Computed values

formula, space group, method, result
HoCoSi, Pnma, r2SCAN, Bader partial charge averaged over Ho sites 1.47 e; Bader partial charge averaged over Co sites -0.68 e; Bader partial charge averaged over Si sites -0.79 e
SrY₂Sn₂, P4/mbm, r2SCAN, Bader partial charge averaged over Sr sites 1.16 e; Bader partial charge averaged over Y sites 1.26 e; Bader partial charge averaged over Sn sites -1.85 e
ScCoGe, P4/nmm, r2SCAN, Bader partial charge averaged over Sc sites 1.54 e; Bader partial charge averaged over Co sites -0.42 e; Bader partial charge averaged over Ge sites -1.12 e
La5AuSn3, P63/mcm, r2SCAN, Bader partial charge averaged over La sites 1.31 e; Bader partial charge averaged over Au sites -1.09 e; Bader partial charge averaged over Sn sites -1.82 e
Y2SnI2, P-3m1, r²SCAN+rVV10, Bader partial charge averaged over Y sites 1.75 e; Bader partial charge averaged over Sn sites -2.02 e; Bader partial charge averaged over I sites -0.74 e
Hf2Pt3, Cmcm, r2SCAN, Bader partial charge averaged over Hf sites 1.89 e; Bader partial charge averaged over Pt sites -1.26 e
C₂₈H₂₄N₂S₂, P1̄, r²SCAN+rVV10, Bader partial charge averaged over C sites 0.01 e; Bader partial charge averaged over H sites 0.06 e; Bader partial charge averaged over N sites -0.83 e; Bader partial charge averaged over S sites 0.07 e
PuRh2Au, P4/mmm, r2SCAN, Bader partial charge averaged over Pu sites 1.41 e; Bader partial charge averaged over Rh sites -0.40 e; Bader partial charge averaged over Au sites -0.61 e
Sc₃AgGa₂, P4/mmm, r2SCAN, Bader partial charge averaged over Sc sites 1.44 e; Bader partial charge averaged over Ag sites -1.41 e; Bader partial charge averaged over Ga sites -1.46 e
C₁₉H₁₆N₄O, Cc, r²SCAN+rVV10, Bader partial charge averaged over C sites 0.18 e; Bader partial charge averaged over H sites 0.15 e; Bader partial charge averaged over O sites -1.26 e; Bader partial charge averaged over N sites -1.11 e
Sr2Pt3AlGe4, P-4m2, r2SCAN, Bader partial charge averaged over Sr sites 1.41 e; Bader partial charge averaged over Pt sites -1.22 e; Bader partial charge averaged over Al sites 1.54 e; Bader partial charge averaged over Ge sites -0.17 e
Ho₅Si₃C, P6₃/mcm, r2SCAN, Bader partial charge averaged over Ho sites 1.54 e; Bader partial charge averaged over Si sites -1.90 e; Bader partial charge averaged over C sites -2.02 e
Ag₅Ga₃, Pmm2, r2SCAN, Bader partial charge averaged over Ag sites -0.07 e; Bader partial charge averaged over Ga sites 0.11 e
Y2Co3, Cmce, r2SCAN, Bader partial charge averaged over Y sites 1.51 e; Bader partial charge averaged over Co sites -1.01 e
Sr₃PdAs₂, Pnma, r²SCAN+rVV10, Bader partial charge averaged over Sr sites 1.36 e; Bader partial charge averaged over Pd sites -0.78 e; Bader partial charge averaged over As sites -1.65 e
Fe₂TiSn, P4/mmm, r2SCAN, Bader partial charge averaged over Fe sites -0.27 e; Bader partial charge averaged over Ti sites 1.22 e; Bader partial charge averaged over Sn sites -0.68 e